First-principles data

## BiGaInSb (I2_12_12_1, orthorhombic)
AM05 results
remark: doubtful: it includes the strain energy of another functional's geometry
energy of mixing from In2SbBi and Ga2SbBi in the I-42d structure: 13.96 meV/atom

## InGa3Sb2Bi2 (C2)
HSE results
remark: doubtful: it includes the strain energy of another functional's geometry
energy of mixing from In2SbBi and Ga2SbBi in the I-42d structure: 7.536 meV/atom